Calculated properties

Sc₃RbF₁₀ (space group Pmma, orthorhombic)
functional: HSE06
electronic permittivity: 2.22
refractive index: 1.49
birefringence: 0.028
reflectance below the gap: 0.039
electronic polarisability: 13.7 Å³ per formula unit